DFT results

Formula & Space group & Case & Theory & Distance from the F atom to its nearest neighbour, Bi (charge +1) [Å] \\
\hline
rhombohedral Bi2Te3 & R-3m & interstitial F & r2SCAN+rVV10 & 2.25 \\